Simulation summary

Within evGW0@r2SCAN, Mg2SnZnSe4 (C2/m) is found to have a calculated band gap of 0.6 eV. orthorhombic Sb4N6O (Pnnm) was studied in B1WC, where its calculated band gap equals 2.3 eV. Within HSE06, Sr2Zr3O8 (C2/m) (at 8 GPa) is found to have a calculated band gap of 5.6 eV. In the lab, unstrained Mn2B (phase not stated) shows a band gap of 0 eV (a metal, no gap). tetragonal Mn2B (dimanganese boride) (I4/mcm) (uniaxial ε_[100] = +3%, ε⊥ = 0) was studied in AM05, where its calculated band gap equals 0.0 eV.